First-principles data

## Pb4CdTe5 (space group C2/m), (100) surface, 11.6 Å film
HISS results
valence band maximum below the vacuum level: 4.95 eV

## Mo$_{3}$S$_{2}$SeTe$_{3}$ (space group Cm, monoclinic), two-dimensional (2D) nanosheet, 2 layers
rVV10 results
remark: doubtful
valence band maximum below the vacuum level: 5.44 eV

## Li$_{2}$SrAsH(100) surface (space group Cmcm, orthorhombic), 6.3 Å film
DFT-LDA results
valence band maximum below the vacuum level: 4.13 eV

## IrPTe(010) surface (space group Pca2$_{1}$, orthorhombic), 12.1 Å film
DFT-LDA results
valence band maximum below the vacuum level: 5.27 eV

## AuBiTe(001) surface (space group P2$_{1}$3, cubic), 3.4 Å film
r2SCAN meta-GGA results
valence band maximum below the vacuum level: 4.97 eV

## NaAgCdSe$_{2}$(11$\bar{2}$0) surface (space group P3m1, trigonal), 8.7 Å film
vdW-DF-cx results
valence band maximum below the vacuum level: 5.04 eV

## SrCaNF(11$\bar{2}$0) surface (space group R3m, rhombohedral), 10.8 Å film
optB86b-vdW results
valence band maximum below the vacuum level: 2.93 eV

## BaMoSbO$_{6}$(11$\bar{2}$0) surface (space group P312, trigonal), 10.8 Å film
r2SCAN meta-GGA results
valence band maximum below the vacuum level: 6.61 eV

## NaPrO$_{2}$(001) surface (space group I4$_{1}$/amd, tetragonal), 5.4 Å film
r2SCAN+SOC results
valence band maximum below the vacuum level: 2.21 eV

## Ga2PSb (space group P3m1), (11-20) surface, 6.1 Å film
r2SCAN meta-GGA results
valence band maximum below the vacuum level: 5.29 eV

## CaAg$_{2}$SnS$_{4}$(100) surface (space group I$\bar{4}$2m, tetragonal), 12.2 Å film
HSE06 hybrid DFT results
valence band maximum below the vacuum level: 6.36 eV

## CsInBr3 (space group P-1), (010) surface, 7.5 Å film
TPSS results
valence band maximum below the vacuum level: 5.73 eV